First-principles data

* Ta4Ti2NbVB8 [C2/m, No. 12]: PET-OMat-S (machine-learned potential) bulk modulus 223 GPa
* ordered Ba0.5Sr0.25Ca0.25TiO3 [I4/mmm, No. 139]: MACE-MPA-0 (machine-learned potential) shear modulus (Hill average) 98.48 GPa, Young's modulus (Hill average) 248.5 GPa, highest zone-centre vibration of the computed cell 731.5 cm⁻¹, Poisson's ratio (Hill average) 0.262, longitudinal speed of sound in a polycrystal 7.663 km/s, transverse speed of sound in a polycrystal 4.353 km/s
* (11-20)-oriented ordered InP0.5As0.5 surface [R3m, No. 160], 6.4 Å thick film: r²SCAN (remark: doubtful: it includes the strain energy of another functional's geometry) surface energy 0.67 J/m²
* Tl2O [R-3m]: HSE03 calculated band gap 0.92 eV
* ordered PdTe0.75S1.25 [R3, No. 146]: r²SCAN density of states within about 0.4 eV of the Fermi level 0.506 states/eV per atom
* LaCo3NiZn [P-6m2, No. 187]: PET-OMat-S (machine-learned potential) volume 15.0 Å³ per atom
* In2GaAs3 [P3m1, No. 156]: PBEsol+D3(BJ) calculated gap between filled and empty levels 0.000 eV
* TiMo [Cmmm], (100) surface, 9.4 Å film: r²SCAN density of states within about 0.2 eV of the Fermi level 1.209 states/eV per atom
* Se [P3121, No. 152], substitutional iodine impurity, 1-in-27 replacement: PBE+D3 (remark: doubtful: it includes the strain energy of another functional's geometry) substitution energy 0.71 eV
* CaZn2Pd3 [P6/mmm]: PBE volume 18.2 Å³ per atom
* (110)-oriented CrAu4 surface [I4/m, No. 87], 13.8 Å thick film: LDA net moment 0.77 μB per atom
* α-Mg: PW91 density of states within about 0.4 eV of the Fermi level 0.389 states/eV per atom
* P-AuBr, freestanding sheet, N = 4 layers: PBE+D3(BJ) calculated smallest direct gap 1.576 eV
* HfNbAlC [P-3m1]: r²SCAN (remark: doubtful: it includes the strain energy of another functional's geometry) energy of formation -0.70 eV per atom
* MnP-type PdSi [Pnma], (010) surface, 6.9 Å film: PBE density of states within about 0.2 eV of the Fermi level 0.357 states/eV per atom
* (11-20)-oriented Nb2CN surface [P3m1, No. 156], 4.9 Å thick film: PBEsol surface energy 1.60 J/m²